oxygen interstitial in low-density a-InGaZnO₄ with a density of 5.24 g cm⁻³, at a site where it rests at charge 0 as a peroxide ion, with O bonded to Ga at 1.87 Å, Zn at 2.11 Å, and O bonded to Ga at 1.91 Å, In at 2.54 Å, Fermi level at the conduction band minimum, against ½O2 by DFT (r2SCAN) (remark: a learned potential made the glass; not checked against measurements, and a related check on crystals missed; one site in one model) → formation energy (charge 0) 0.89 eV, formation energy (charge -2) -0.80 eV
F_O defect in a-In-Ga-Zn-O with a cation ratio of In:Ga:Zn = 2:3:1, at an O site originally bonded to Ga at 1.86 Å, In at 2.05 Å, Ga at 2.23 Å, Fermi level at the conduction band minimum, against ½F2 and ½O2 by DD-PBE0 (remark: a learned potential made the glass; not checked against measurements; one site in one model; may include the glass's own relaxation) → formation energy (charge +1) -0.10 eV, formation energy (charge -1) -0.73 eV
CHNH on Si-terminated tetragonal MoSi₂(112) by RPBE//rev-vdW-DF2 (remark: the same calculation in rev-vdW-DF2 missed its lab check) → formation energy (against CH4(g), NH3(g) and H2(g)) 2.21 eV
CH₂N adsorbed on the Ru(101̄5) surface by RPBE//rev-vdW-DF2 (remark: the same calculation in rev-vdW-DF2 missed its lab check) → formation energy (against CH4(g), NH3(g) and H2(g)) 1.40 eV